Calculated properties

Compound; Symmetry; Case; Theory; Energy relative to the unstrained structure [meV atom⁻¹]; Average of the two in-plane principal stresses (tension taken as positive) [GPa]
Ti2CuAl3; Cm; +1.5% biaxial strain in the (010) plane; EAM (force field); 1.807; 1.106